At the DFT-LDA level, the (100) face of tetragonal rutile tin dioxide (t_film = 7.2 Å) (remark: doubtful: it includes the strain energy of another functional's geometry) shows a γ_surf of 1.58 J/m².